First-principles data

| Crystal | Case | Theory | Remark | Result |
|---|---|---|---|---|
| amorphous Si3N4 with 4.3 NH2 and 4.3 NH per nm² | reaction N-H* + Ru(acac)3 → N-Ru(acac)2* + Hacac (Ru(acac)3 = tris(acetylacetonato)ruthenium) at a full inhibitor layer of acetic acid (bound by AcOH + NH2* → C2H3O2* + NH3; 4.3 per nm²), 1.16 nm² cell, gas at 10 Pa | transition-state theory on rev-vdW-DF2//r2SCAN+rVV10 | not checked against measurements; crowded by its periodic images; from a constrained structure, not a true saddle; its edge-sharing tetrahedra may be unusually reactive; one patch of a glass that a learned potential made; the final products' energy is unknown; the slab has a lower form; with estimated vibrations | log10 of the net turnover frequency in s⁻¹ at 150 °C, neglecting competing reactions -43.1; log10 of the net turnover frequency in s⁻¹ at 250 °C, neglecting competing reactions -35.6; log10 of the net turnover frequency in s⁻¹ at 350 °C, neglecting competing reactions -30.5 |
| pristine W(110) | reaction SiH2(NEt2)2 → SiH(NEt2)2* + H* (SiH2(NEt2)2 = bis(diethylamino)silane) at a full inhibitor layer of (dimethylamino)trimethylsilane (bound by SiMe3(NMe2) → SiC5H14N* + ½ H2; 2.0 per nm²), 1.48 nm² slab cell, gas phase at 10 Pa | transition-state theory on r2SCAN+rVV10 | not checked against measurements; from a constrained structure, not a true saddle; the inhibitors move aside, over an unknown barrier; the top may be a constrained point on the way into the layer; with estimated vibrations | log10 of the net turnover frequency in s⁻¹ at 150 °C, neglecting competing reactions -3.8; log10 of the net turnover frequency in s⁻¹ at 250 °C, neglecting competing reactions -3.6; log10 of the net turnover frequency in s⁻¹ at 350 °C, neglecting competing reactions -3.5 |
| OH-terminated amorphous Al₂O₃ (7.2 OH nm⁻²) | reaction [C5H7O2]* + Mo(NtBu)2(NMe2)2 → NMe2* + [C5H7O2]Mo(NtBu)2(NMe2)* (Mo(NtBu)2(NMe2)2 = bis(tert-butylimido)bis(dimethylamido)molybdenum) at a full inhibitor layer of acetylacetone (enol) (bound by Hacac + OH* → C5H7O2* + H2O; 3.6 per nm²), less one molecule per cell,, 1.11 nm² slab cell, gas phase at 10 Pa | transition-state theory on rev-vdW-DF2//r2SCAN+rVV10 | not checked against measurements; a lower path may exist; crowded by its periodic images; one patch of a glass that a learned potential made; the product can fall back, so it assumes a further step that takes 1 s; the slab has a lower form; with estimated vibrations | log10 of the net turnover frequency in s⁻¹ at 150 °C, neglecting competing reactions -30.8; log10 of the net turnover frequency in s⁻¹ at 250 °C, neglecting competing reactions -28.5; log10 of the net turnover frequency in s⁻¹ at 350 °C, neglecting competing reactions -27.2 |
| bare Ru(0001) | reaction C2F3O2* → C2F3O* + O* at a full inhibitor layer of CF3COOH (bound by CF3COOH → C2O2F3* + ½ H2; 6.3 per nm²), 1.57 nm² cell | transition-state theory on r2SCAN+rVV10 | this method missed its lab check on layers' densities and losses; faster ways of decomposing weren't searched; the loss may only thin the layer; the product can fall back, so it assumes a further step that takes 1 s; the products may lie far above their lowest places | log10 of the net turnover frequency in s⁻¹ at 150 °C, neglecting competing reactions -10.6; log10 of the net turnover frequency in s⁻¹ at 250 °C, neglecting competing reactions -8.6; log10 of the net turnover frequency in s⁻¹ at 350 °C, neglecting competing reactions -7.2; log10 of the net turnover frequency in s⁻¹ at 450 °C, neglecting competing reactions -6.2 |
| OH-terminated amorphous SiO₂ (4.1 OH nm⁻²) | reaction O-H* + B2H6 → O-BH2* + BH3* + H2 (with further changes of bonds), 1.45 nm² slab cell, gas phase at 10 Pa | transition-state theory on rev-vdW-DF2//r2SCAN+rVV10 | this method missed its lab check on sticking probabilities; one patch of a glass that a learned potential made; other bonds change too; the slab has a lower form | log10 of the net turnover frequency in s⁻¹ at 150 °C, neglecting competing reactions -6.2; log10 of the net turnover frequency in s⁻¹ at 250 °C, neglecting competing reactions -4.8; log10 of the net turnover frequency in s⁻¹ at 350 °C, neglecting competing reactions -3.9; log10 of the net turnover frequency in s⁻¹ at 450 °C, neglecting competing reactions -3.2 |
| OH-terminated amorphous HfO₂ (6.7 OH nm⁻²) | reaction O-H* + HfCp(NMe2)3 → O-Hf(C5H5)(NMe2)2* + HNMe2 (HfCp(NMe2)3 = (cyclopentadienyl)tris(dimethylamido)hafnium) at a full inhibitor layer of trimethoxy(propyl)silane (bound by Si(nPr)(OMe)3 + H* → SiC5H13O2* + CH4O; 2.5 per nm²), less one molecule per cell,, 1.19 nm² slab cell, gas phase at 10 Pa | transition-state theory on rev-vdW-DF2//r2SCAN+rVV10 | not checked against measurements; one patch of a glass that a learned potential made; with estimated vibrations | log10 of the net turnover frequency in s⁻¹ at 150 °C, neglecting competing reactions -14.4; log10 of the net turnover frequency in s⁻¹ at 250 °C, neglecting competing reactions -12.7; log10 of the net turnover frequency in s⁻¹ at 350 °C, neglecting competing reactions -11.5 |